First-principles data

## CO/ZrN(100), clean surface, coverage 0.73 per nm², intact
r²SCAN+rVV10 results
remark: the program warned about an electronic state
shortest bond from adsorbate C to surface Zr: 2.24 angstrom
shortest bond from adsorbate O to surface Zr: 2.40 angstrom
largest C-O bond length change upon adsorption: 0.078 angstrom